Computed values

According to optB86b-vdW, a neutral native Cu interstitial (Cu_i) in tetragonal Hf2Cu2Ga (P4/mbm, No. 127) (30-atom simulation cell) has a density of states within about 0.4 eV of the Fermi level of 0.630 states/eV per atom.
According to RPA@r²SCAN, BaCa3O4 (Pm-3m) has a formation energy of -2.95 eV per atom.
At the DFT (PBEsol) level, a neutral Rh-on-Ru antisite in RuRh3 (I4/mmm) (32-atom cell) shows a density of states within about 0.4 eV of the Fermi level of 1.190 states/eV per atom.
At the SevenNet-l3i5 (machine-learned potential) level, TiMoN2 (P-3m1) shows a formation energy of -0.97 eV per atom.
According to DFT (PBEsol), orthorhombic ZnCdAc4O8 (Cmmm, No. 65) (remark: doubtful: it relaxed to a cell whose proportions differ from the given one's by over 8%) has a calculated band gap of 0.62 eV.
At the DFT (LDA) level, the monoclinic PbCd2SeTe2(010) surface (Cm, No. 8) (slab thickness = 9.0 Å) shows an ionization potential of 5.15 eV.
At the hybrid DFT (HSE06) level, the tetragonal Rb2CuAuCl2Br4(100) surface (I4/mmm, No. 139) (slab thickness = 11.1 Å) shows a calculated band gap of 1.13 eV.
According to MACE-MPA-0 (machine-learned potential), monoclinic Co6NiAgCu4 (Cm, No. 8) has a transverse speed of sound in a polycrystal of 2.776 km/s and an elastic Debye temperature of 404.1 K.
According to hybrid DFT (HSE06), a neutral interstitial He atom (He_i) in tetragonal YRuGa5 (P4/mmm, No. 123) (28-atom simulation cell) has a density of states within about 0.4 eV of the Fermi level of 0.274 states/eV per atom.
According to DFT (r2SCAN), tetragonal Ni4PdGa3 (P4/mmm, No. 123) has a density of states within about 0.4 eV of the Fermi level of 0.420 states/eV per atom.
At the WC level, a Zn-on-Mg substitution (Zn_Mg) in cubic magnesium hexafluorotitanate (Fm-3m, No. 225) (1-in-4 replacement) shows a calculated widest gap near the Fermi level of 4.618 eV and a calculated gap between filled and empty levels of 4.618 eV.
According to SCAN+rVV10, a two-dimensional (2D) nanosheet of monoclinic TlHCl2 (P21/m, No. 11) (3 ML) has a cleavage energy of 0.13 J/m².
At the DFT (PBEsol) level, ScAg8Zn2 (C2/m) (remark: without LO-TO splitting) shows a highest zone-center phonon frequency of 227 cm⁻¹.
At the DFT (r2SCAN) level, cubic ScPtPdIn (F-43m, No. 216) shows a density of states within about 0.4 eV of the Fermi level of 0.460 states/eV per atom.
According to MACE-MPA-0 (machine-learned potential), the pyrite palladium pernitride(001) surface (Pa-3, No. 205) (slab thickness = 9.7 Å) (remark: doubtful: the cells may differ in a second way, such as a distortion that only some of them made, so their differences needn't come from the stated change) has a surface energy of -0.64 J/m².
At the DFT (r2SCAN) level, tetragonal PdNiGa (P4/nmm, No. 129) shows a lattice constant a of 3.533 Å and a lattice constant c of 6.422 Å.